DFT results

monoclinic Sn₃In₂F₈ in C2/c; DFT-HSE06; calculated least direct gap: 3.54 eV; calculated band gap with spin-orbit coupling: 3.41 eV; calculated least direct gap with spin-orbit coupling: 3.53 eV
Rb3Y2ScSe6 in C2/m; r2SCAN+rVV10; field gradient Vzz (Y): 1.58 ×10²¹ V/m²; field gradient's asymmetry (Y): 0.06; field gradient Vzz (Sc): 0.162 ×10²¹ V/m²; field gradient's asymmetry (Sc): 0.46; quadrupole coupling size (Sc): 0.864 MHz; highest NQR line (Sc): 0.181 MHz